First-principles data

Calculations on the cleavage of the Ge–O bond in Ge(OH)3-OH by aqueous HF (3 further explicit waters, etchant at 1 mol/L, associative path) with r2SCAN-D4/SMD//B3LYP-D4 (remark: this method missed its lab check) yield a G_rel of the reactant complex (RC) at 25 °C, with the infinitely separated reactants set to zero of 10.7 kJ/mol, a free energy of intermediate 2 (an adduct) with respect to the isolated reactants at 25 °C of -3.0 kJ/mol and a product-complex free energy at 25 °C, referenced to the free reactants of 6.1 kJ/mol.
With ωB97M-V//ωB97X-D3(BJ), we obtain for the pre-reaction complex of the gas-phase protolysis RuF5 + HN(CH3)2 → Ru(N(CH3)2)F4 + HF (quartet) (remark: not checked against measurements) a 298 K enthalpy referenced to the isolated reactants of -247.8 kJ/mol.
Calculations on a surface Al atom (bonded to 3 O, and to Cl of the adsorbate; 0.5 Å above the adsorbate-free surface's top heavy atom) beside reacted SiMe2Cl2 (split into C2H6ClSi (on O) and Cl (on Al)) on pristine (0001) facet of α-phase Al2O3 (coverage 0.73 per nm²) with r2SCAN+rVV10 (remark: other products may be lower) yield a length of the shortest aluminum–oxygen bond of 1.75 Å, a longest Al–O bond length of 1.77 Å and an interatomic distance of the Al-Cl bond (substrate to adsorbate) of 2.15 Å.
With G0W0@ωB97X-D3(BJ)//ωB97X-D3(BJ), we obtain for gaseous TiCl3(OAc) (name: (acetato)trichlorotitanium) (remark: not checked against measurements) a binding energy of occupied level 19, counted from the highest, with levels of like energy grouped of 31.3 eV and a binding energy of occupied level 20, counted from the highest, with levels of like energy grouped of 34.6 eV.
With HSE06, we obtain for N on O's site next to W on Hf's site in HfZrO4 (space group Pc) (polar orthorhombic phase, Hf and Zr in alternate (001) planes, charge 0, spin 1/2, on the O site with 2 Hf and 1 Zr at a mean 2.11 Å, about C1 symmetry, nucleus: N with 1 W at 1.77 Å, 1 Hf at 2.26 Å and 1 Zr at 2.33 Å, part of the defect, 1.77 Å from the atom with the most spin) an isotropic part of the nitrogen-14 hyperfine tensor of -4.05 MHz, an axial part b of the ¹⁴N hyperfine interaction (A∥ = a_iso + 2b) of 1.57 MHz, a ¹⁴N NQCC of -1.86 MHz, a quadrupolar asymmetry parameter ηQ of 0.32, a Voronoi atomic spin population ρ of -0.045 electrons and a PAW-sphere s spin population of the atom of -0.002 electrons.
Calculations on the reaction Ir(cod)(Cp)* → Ir(cyclo[CH2CH2CHCHCH2CHCHCH])(Cp)* + H* on Ir(100) (cod: 1,5-cyclooctadiene) with harmonic transition-state theory on RPBE//rev-vdW-DF2 (remark: an adsorbate's ring lies on the surface, and has nearly left its metal) yield a log10 of the reverse rate coefficient in s⁻¹ per surface site at 300 °C, for unit coverages of the reacting species of -8.9.
Calculations on one impact of a neutral 25 eV Kr atom on Br-passivated 2×1 Si(100) surface with each dimer atom capped by a single Br (incident along the normal, aimed at a point 0.1 Å from the highest Si atom, on a line that passes 0.77 Å from Br 2.1 Å above the top and 0.10 Å from Si at the top, slab at 0 K, depths below the host's highest atom, negative above it) with r2SCAN molecular dynamics (remark: one trajectory, not a mean) yield a kinetic energy (KE) of the bombarding particle after 59.9 fs of 4.25 eV, a kinetic energy (KE) of the bombarding particle after 90.3 fs of 0.39 eV, a kinetic energy (KE) of the bombarding particle after 215 fs of 0.14 eV, a kinetic energy (KE) of the bombarding particle after 340.5 fs of 0.26 eV, a kinetic energy (KE) of the bombarding particle after 424.5 fs of 0.28 eV and a kinetic energy (KE) of the bombarding particle after 550.5 fs of 0.97 eV.
With RPBE//rev-vdW-DF2, we obtain for CH3CH2I* → C2H5* + I* on Ru(0001) with 3.1 Me-amd per nm² (1.59 nm² cell, Me-amd: N,N'-dimethylacetamidinate) a reverse activation barrier from the separately adsorbed products of 1.46 eV.
With PBEsol on r2SCAN geometries, we obtain for Ca diffusing by the vacancy mechanism in tantalum diboride (space group P6/mmm) (on Ta's site, paired with a vacancy of Ta) (remark: the same calculation in r2SCAN missed its lab check) a diffusion activation energy at constant vacancy concentration of 6.73 eV.
Calculations on an In atom (bonded to 6 O; 3.92 Å from the defect) at an O vacancy holding one H (charge -1; as H on metal; the missing O was bonded to 2 In and 1 Ga; nearest metals In at 1.6 Å, Ga at 1.8 Å, In at 2.5 Å, Ga at 3.1 Å and Ga at 3.3 Å) in a-In-Ga-O (cation ratio In:Ga = 1:2) with r2SCAN (remark: not checked against measurements; a learned potential made the glass; metals trap two of the electrons, and in HSE06 such forms are almost never as stable as charge +1; without the cell's charged background, about 0.2 eV higher per unit of positive charge; with the core hole its sign may differ) yield an initial-state contribution to the In 1s binding energy shift from the average over In atoms in the defect-free film of -0.50 eV and an initial-state chemical shift of the In 1s XPS binding energy from the same atom's defect-free value of 0.00 eV.
Calculations on Si on Ga's site next to interstitial H in zinc-blende GaAs (space group F-43m) (charge +1, spin 1/2, about C3v symmetry, nucleus: Ga with 4 As at 2.43 to 2.45 Å, 2.43 Å from the atom with the most spin, mean of 3 alike) with r2SCAN on HSE06 geometries (remark: this charge is never the stable one; the isotropic part lacks core polarization; in a test radical the isotropic part was over 25% off the all-electron value) yield an isotropic hf interaction constant a of ⁶⁹Ga of -30.6 MHz and a ⁶⁹Ga anisotropic hyperfine parameter b (A∥ = a + 2b) of -1.83 MHz.
Calculations on the complex formed by Zn-site Si and Zn-site Ag in wurtzite zinc monoxide (space group P6_3mc) (in its lowest form at each charge) with r2SCAN (remark: one charge would lose its carrier to a band; not checked against measurements) yield a (2+/1+) thermodynamic transition level above the valence band edge of -0.20 eV, a pressure dependence of the (+2/+1) level above EV, d(ET − EV)/dP of -11 meV/GPa and a linear pressure coefficient of E_CBM − ε(+2/+1) of 21 meV/GPa.
With HSE06, we obtain for the complex formed by B-site Be and B-site Al in hexagonal boron nitride (at the measured lattice, charge 0, spin 1/2, about C1 symmetry, nucleus: N with 3 B at 1.43 to 1.47 Å, 2.46 Å from the atom with the most spin) an isotropic part of the nitrogen-14 hyperfine tensor of 2.86 MHz, an axial part b of the ¹⁴N hyperfine interaction (A∥ = a_iso + 2b) of 1.54 MHz, a ¹⁴N NQCC of 0.49 MHz, a quadrupolar asymmetry parameter ηQ of 0.88, a Voronoi atomic spin population ρ of 0.025 electrons and a PAW-sphere s spin population of the atom of 0.001 electrons.
Calculations on O interstitial near the m-HfO2(001)/a-SiO2 interface (5.2 Å into the amorphous SiO2 from interface 2, bonded to 1 O + 2 Si at charge +1, bonded to 2 Si at charge -2) with r2SCAN (remark: one site in one model; a metastable level in HSE06; the same calculation in HSE06 missed its lab check) yield a height of the 0/-1 charge-state transition level above the valence band maximum of monoclinic HfO2 of 2.04 eV.
Calculations on Bi_1 on W(100) with transition-state theory on r2SCAN+rVV10 (remark: this method missed its lab check on barriers; the slab's magnetism may be an artefact) yield a k_hop per path along the easiest direction (T = 25 °C) of 0.00016 s⁻¹, a k_hop per path along the easiest direction (T = 100 °C) of 0.29 s⁻¹, a k_hop per path along the easiest direction (T = 250 °C) of 1500 s⁻¹ and a k_hop per path along the easiest direction (T = 400 °C) of 170000 s⁻¹.
With r2SCAN, we obtain for (01-12) cleavage of silicon(IV) oxide (space group P3_121) (α-quartz structure) (remark: this method missed its lab check; a lower magnetic state may have been missed; may depend on the slab's thickness; the slab may have begun to change phase, so it may depend on the thickness; the clean faces are a reconstruction, which may need heat to form; the indices depend on the axes' setting, which may be turned 180° about c from the usual one; leaves out plastic flow and lattice trapping) a minimum Griffith mode-I fracture toughness over crack-front directions of 0.51 MPa m^0.5 and a mode I critical stress intensity factor from the Griffith criterion, maximized over crack-front directions of 0.54 MPa m^0.5.